DFT results

| Crystal | Space group | Case | Method | Remark | Surface energy [J/m2] |
|---|---|---|---|---|---|
| LaPt2GeSi | P4/nmm, #129 | (100) surface plane, 8.7 Å film | PBEsol | doubtful: it includes the strain energy of another functional's geometry | 1.3 |